Compound	System	Functional	Remark	Quadrupole coupling C_Q of ²H [MHz]	Field-gradient asymmetry η
a-InGaZnO (In:Ga:Zn = 2:3:1)	H atom (of a hydroxyl; nearest O at 0.977 and 2.03 Å; its O has In at 2.11 Å (which has 5 O), In at 2.46 Å (6 O), In at 2.51 Å (5 O)) at interstitial H (charge -1; as a hydroxyl; nearest metals In at 2.6 Å, Ga at 2.8 Å, In at 2.9 Å, Ga at 3.0 Å and In at 3.1 Å)	LAK on r2SCAN geometries	such values missed their lab check, which had only other elements; a learned potential made the glass; metals trap two of the electrons, and in HSE06 such forms are almost never as stable as charge +1; includes a lasting rearrangement of the glass	0.261	0.06